1. C16H28N2O5 (space group P1): r2SCAN + spin-orbit coupling SOC-induced valence-band spin splitting 0.00 meV, conduction-band spin splitting 0.00 meV
2. Ca4AgAuN2 (space group Amm2): DFT (r2SCAN) interband contribution to ε_2 at 0.5 eV 27, interband contribution to ε_2 at 0.75 eV 3.7, interband contribution to ε_2 at 1 eV 1.6, interband contribution to ε_2 at 1.25 eV 6.3, interband contribution to ε_2 at 1.5 eV 16, interband contribution to ε_2 at 2 eV 15
3. Mg3Au2Ga2 (space group Cmmm): DFT (r2SCAN) electric field gradient V_zz at Ga 8.27 ×10²¹ V/m², η_Q(Ga) 0.64, magnitude of e²qQ/h at the Ga site 34.2 MHz, highest Ga NQR frequency 18.2 MHz
4. ScRuAl (space group Imma): DFT (r2SCAN) electron occupation of the 3d subshell per scandium atom 1.8, barycentre of the filled part of the Sc 3d band referenced to the Fermi energy -1.96 eV, electron occupation of the 4d subshell per ruthenium atom 7.5, barycentre of the filled part of the Ru 4d band referenced to the Fermi energy -2.33 eV, electron occupation of the 3p subshell per aluminum atom 2.3, barycentre of the filled part of the Al 3p band referenced to the Fermi energy -3.12 eV
5. ZnCo2Se4 (space group Fd-3m): DFT (r2SCAN) Bader volume averaged over Zn sites 15.0 Å^3, Bader volume averaged over Co sites 10.4 Å^3, Bader volume averaged over Se sites 23.4 Å^3
6. ScHf3Mn8 (space group Cm): DFT (r2SCAN) ρλ along the worst axis 31.7 ×10⁻¹⁶ Ω m², degree of spin polarization of the current 29 %
7. Pd4AgSe (space group P21/m): DFT (r2SCAN) V/N 16.7 Å^3/atom
8. Ba4Au3Ge (space group Pmm2): DFT (r2SCAN) DOS at the Fermi level 0.60 per eV per atom